Ta7Nb8C16Te [P-1, No. 2], ISPIN = 1 / r2SCAN / density 10.65 g/cm3 / cohesive energy of the solid 7.67 eV/atom / DOS at the Fermi level 0.297 per eV per atom
Ni2VTe3 [P2_1/m, No. 11] / r²SCAN+rVV10 / density 6.95 g/cm3 / formation energy ΔEcp relative to the most competing phases 1 meV per atom / cohesive energy of the solid 4.06 eV/atom / DOS at the Fermi level 0.41 per eV per atom